Calculated properties

strained cells' stresses (r2SCAN) gives Rb2InAlSn4 [P21] (temperature: 900, bands: hse06, carriers: electrons, doping: 19) a longitudinal modulus M passed to AMSET of 69 GPa.
strained cells' stresses (r2SCAN) gives La3AlTe6 [Cmc21] (temperature: 900, bands: hse06, carriers: holes, doping: 19) a longitudinal modulus M passed to AMSET of 61 GPa.